Computed values

revTPSS predicts that a Hg atom occupying a Na lattice site (site 2 of 2) in rhombohedral Na2CaSnBr6 in R3 (1 out of 6) has a net spin magnetic moment per cell of 1 μB and a maximum site-projected spin moment of 0.396 μB.
LDA predicts that a Br atom occupying a S lattice site in tolovkite (IrSbS) (1 out of 8) (remark: doubtful) has a net spin magnetic moment per cell of 0.000 μB and a maximum site-projected spin moment of 0.000 μB.
LC-ωPBE predicts that neutral antisite Na on the Zn sublattice (site 2 of 3) in monoclinic KNaZn3O4 in Cm (27 atoms per supercell) has a net spin magnetic moment per cell of 1 μB and a maximum site-projected spin moment of 0.707 μB.
SCAN+rVV10 predicts that a neutral N vacancy (next to 1 S and 1 V) in VS2N3Cl2 in P-1 (32-atom cell) has a net spin magnetic moment per cell of 1 μB and a maximum site-projected spin moment of 1.164 μB.
BEEF-vdW gives N substituting for O (2-fold site) in UH2O4 in Cmce (1 in 24) a net spin magnetic moment per cell of 0.998 μB and a maximum site-projected spin moment of 0.542 μB.
PBEsol gives Sb substituting for Cd (site 2 of 2) in Cd2HgZn3Se6 in P3m1 (12.5% Sb) (remark: doubtful: the moment doesn't fit the electron count, so bands are partly filled on this k-mesh) a net spin magnetic moment per cell of 0.778 μB and a maximum site-projected spin moment of 0.180 μB.
rVV10 predicts that a neutral vacant Hg site (site 1 of 2) in monoclinic Hg3ZrSe2Cl6 in P21/c (24 atoms per supercell) has a net spin magnetic moment per cell of 2 μB and a maximum site-projected spin moment of 0.544 μB.
PBEsol gives a Br atom occupying a S lattice site (site 1 of 3) in hexagonal BeLa3LuS7 in P63 (1 out of 14) (remark: doubtful: the moment doesn't fit the electron count, so bands are partly filled on this k-mesh) a net spin magnetic moment per cell of 0.501 μB and a maximum site-projected spin moment of 0.138 μB.
r2SCAN predicts that a Zn atom occupying a Ga lattice site in a sheet of ordered In0.75Ga0.25Se0.75S0.25 (1 out of 4) has a net spin magnetic moment per cell of 1 μB and a maximum site-projected spin moment of 0.136 μB.
SCAN+rVV10 gives a W atom occupying a Ga lattice site in corundum-type Ga2O3 (1 out of 16) a net spin magnetic moment per cell of 2.926 μB and a maximum site-projected spin moment of 2.194 μB.
r2SCAN predicts that a Mn atom occupying a Sn lattice site in rutile SnO2 (1 out of 8) has a net spin magnetic moment per cell of 3 μB and a maximum site-projected spin moment of 2.706 μB.
PBEsol+SOC predicts that Mo substituting for Cd in CdIn2O4 in I41/amd (1 in 4) (remark: doubtful: the moment doesn't fit the electron count, so bands are partly filled on this k-mesh) has a net spin magnetic moment per cell of 2.12 μB, a maximum site-projected spin moment of 1.591 μB and a largest absolute orbital contribution to an atom's magnetic moment of 0.109 μB.
LDA predicts that a Hg atom occupying an Al lattice site in tetragonal CoAl2S4 in I41/amd (1 out of 8) (remark: not the ground state; doubtful: the moment doesn't fit the electron count, so bands are partly filled on this k-mesh) has a net spin magnetic moment per cell of 11.21 μB and a maximum site-projected spin moment of 2.041 μB.
MS-PBEl gives a neutral Al-on-P antisite (site 5 of 6) in In6AlP6Sb in R3m (42-atom cell) (remark: doubtful: the moment doesn't fit the electron count, so bands are partly filled on this k-mesh) a net spin magnetic moment per cell of 1.111 μB and a maximum site-projected spin moment of 0.085 μB.
EV93 predicts that a neutral vacant O site (next to 1 Ti and 1 Zr) in tetragonal ordered BaZr0.5Ti0.5O3 in P4mm (30 atoms per supercell) (remark: doubtful: the moment doesn't fit the electron count, so bands are partly filled on this k-mesh) has a net spin magnetic moment per cell of 0.753 μB and a maximum site-projected spin moment of 0.092 μB.
PBEsol predicts that a Se atom occupying a Cl lattice site in rhombohedral CsClF6 in R-3m (1 out of 4) has a net spin magnetic moment per cell of 1 μB and a maximum site-projected spin moment of 0.160 μB.
r2SCAN predicts that a Sr atom occupying a Rb lattice site in tetragonal Rb2MnBr4 in I4/mmm (1 out of 8) (remark: doubtful) has a net spin magnetic moment per cell of 0.116 μB and a maximum site-projected spin moment of 4.390 μB.
r2SCAN gives a Hf atom occupying a Nb lattice site (site 2 of 2) in triclinic BiNbO4 in P-1 (1 out of 4) a net spin magnetic moment per cell of 1 μB and a maximum site-projected spin moment of 0.183 μB.
r2SCAN predicts that neutral antisite S on the Br sublattice in a sheet of ZrSHBr (48 atoms per supercell) has a net spin magnetic moment per cell of 1 μB and a maximum site-projected spin moment of 0.063 μB.
r2SCAN+rVV10 predicts that a Bi atom occupying a Sn lattice site in tetragonal Ag2MnSnS4 in I-4 (1 out of 4) has a net spin magnetic moment per cell of 0.963 μB and a maximum site-projected spin moment of 4.282 μB.
PBEsol+SOC gives a Fe atom occupying a Mg lattice site in tetragonal MgAl2O4 in I41/amd (1 out of 4) a net spin magnetic moment per cell of 3.999 μB, a maximum site-projected spin moment of 3.466 μB and a largest absolute orbital contribution to an atom's magnetic moment of 0.083 μB.
MS0 predicts that a neutral Br vacancy in RbO4Br in Pnma (48-atom cell) has a net spin magnetic moment per cell of 3.001 μB and a maximum site-projected spin moment of 0.699 μB.
AM05 predicts that a W atom occupying a Zr lattice site in cubic perovskite BaZrO3 (1 out of 8) (remark: doubtful: the moment doesn't fit the electron count, so bands are partly filled on this k-mesh) has a net spin magnetic moment per cell of 1.332 μB and a maximum site-projected spin moment of 0.888 μB.
optB88-vdW gives a Rh atom occupying a Ge lattice site in half-Heusler TiPtGe in F-43m (1 out of 8) (remark: doubtful) a net spin magnetic moment per cell of 0.334 μB and a maximum site-projected spin moment of 0.151 μB.
HSE06+D3(BJ) predicts that a neutral I vacancy (site 3 of 4) in TeI4 in P-1 (30-atom cell) has a net spin magnetic moment per cell of 1 μB and a maximum site-projected spin moment of 0.354 μB.
LDA gives an Ir atom occupying a W lattice site (site 2 of 2) in monoclinic WO3 in P21/c (1 out of 8) (remark: doubtful: the moment doesn't fit the electron count, so bands are partly filled on this k-mesh) a net spin magnetic moment per cell of 2.334 μB and a maximum site-projected spin moment of 0.895 μB.
r2SCAN predicts that an Ag atom occupying a Ca lattice site in orthorhombic Ca2SiS4 in Fddd (1 out of 8) has a net spin magnetic moment per cell of 1 μB and a maximum site-projected spin moment of 0.230 μB.
BEEF-vdW predicts that a neutral vacant Cd site (site 4 of 4) in trigonal Cd4Zn2S5Se in P3m1 (36 atoms per supercell) (remark: doubtful: the moment doesn't fit the electron count, so bands are partly filled on this k-mesh) has a net spin magnetic moment per cell of 1.111 μB and a maximum site-projected spin moment of 0.147 μB.
HSE06 gives a neutral Cr self-interstitial in rhombohedral MnCr2GeSe6 in R3 (30 atoms per supercell) a net spin magnetic moment per cell of 34.22 μB and a maximum site-projected spin moment of 4.452 μB.
r2SCAN+D4 gives Zn substituting for Si (site 3 of 5) in 15R-SiC in R3m (1 in 35) a net spin magnetic moment per cell of 2 μB and a maximum site-projected spin moment of 0.315 μB.
r2SCAN predicts that a neutral vacant P site (site 1 of 5) in trigonal ordered In0.25Al0.75P0.625As0.375 in P3m1 (48 atoms per supercell) (remark: doubtful) has a net spin magnetic moment per cell of 1 μB.
rev-vdW-DF2+U predicts that a neutral Cu self-interstitial in monoclinic RaCuB2O5 in C2 (27 atoms per supercell) (remark: doubtful) has a net spin magnetic moment per cell of 2 μB.